First-principles data

At the r²SCAN+rVV10 on rescaled rev-vdW-DF2 geometries level, a layer of atomic O on the Rh(100) surface (5.2 O atoms/nm²) (remark: the same calculation in rev-vdW-DF2 missed its lab check on pure metals) shows an E_ads per O atom vs. gas-phase H2O − H2, negative when exothermic of 0.32 eV.
At the BEEF-vdW on rescaled rev-vdW-DF2 geometries level, an atomic O overlayer on CoAl(110) with mixed Al/Co termination (4.4 O atoms/nm²) (remark: the same calculation in rev-vdW-DF2 missed its lab check on pure metals) shows an E_ads per O atom vs. gas-phase H2O − H2, negative when exothermic of -0.94 eV.
According to RPBE on rescaled rev-vdW-DF2 geometries, a layer of atomic O on the Sc-terminated ScSi(010) surface (axes c < a < b, 10.3 O atoms/nm²) (remark: the same calculation in rev-vdW-DF2 missed its lab check on pure metals; metastable, as a structure with a displaced host atom lies lower) has an E_ads per O atom vs. gas-phase H2O − H2, negative when exothermic of -1.34 eV.
According to BEEF-vdW on rescaled rev-vdW-DF2 geometries, a layer of atomic O on the Ru(10-11) surface (10.6 O atoms/nm²) (remark: the same calculation in rev-vdW-DF2 missed its lab check on pure metals) has an E_ads per O atom vs. gas-phase H2O − H2, negative when exothermic of 0.01 eV.